Computed values

| Compound | Space group | Method | Result |
|---|---|---|---|
| Pb3SnS4 | Cmmm | DFT-PBEsol | energy relative to the C2/m ordering with 42% unlike pairs 0.365 meV per atom |
| Zr2V3Cu | R-3m | GAM | cell volume per atom 17 Å^3/atom |